First-principles data

orthorhombic SnZn2Ni5 [Cmmm, #65] was studied in r2SCAN meta-GGA, where its B_0 equals 171 GPa.